Computed values

AuCd3 in P63cm was studied in r2SCAN, where its bandwidth of hyperbolic dispersion equals 0.00 eV and its mean imaginary dielectric constant ε₂ due to interband transitions at wavelengths of 800 to 2500 nm equals 29.

WZrLi2N4 in Pmn2_1 was studied in r2SCAN, where its mh* (∥ c) equals 1.0 m0, its hole effective mass along [100] equals 2.2 m0 and its effective mass of holes in the b direction equals 2.8 m0.